{"formula": "Ca/Si co-doped zinc-blende Al0.67Sc0.33N (2.08% Ca and 2.08% Si, as fractions of cation sites)", "case": "stress-free, one quasi-random Al30Sc16SiCaN48 cell", "xc": "r2SCAN+rVV10", "Si effective coordination number": 4.0, "average first-shell bond length of Si [Å]": 1.789, "N effective coordination number": 3.8, "average first-shell bond length of N [Å]": 1.948}
{"formula": "Si-Ti co-doped Pbcn HfO2 (6.25 cat.% Si, 6.25 cat.% Ti)", "case": "stress-free, one quasi-random Hf28Si2Ti2O64 cell", "xc": "r2SCAN+rVV10", "Si effective coordination number": 5.8, "average first-shell bond length of Si [Å]": 1.827, "Hf effective coordination number": 5.8, "average first-shell bond length of Hf [Å]": 2.077, "Ti effective coordination number": 5.7, "average first-shell bond length of Ti [Å]": 1.964}